We ran r2SCAN on HSE06 geometries on a nearest-neighbor P_N–H_i pair in GaN (charge 0, spin 1/2, about Cs symmetry, nucleus: Ga with 3 N at 1.93 to 1.94 Å and 1 P at 2.27 Å, 3.95 Å from the atom with the most spin) (remark: this charge is never the stable one) and found that its nuclear quadrupole coupling constant (NQCC) of gallium-69 is 11.5 MHz and its N↑ − N↓ in the atom's Voronoi cell is 0.129 electrons.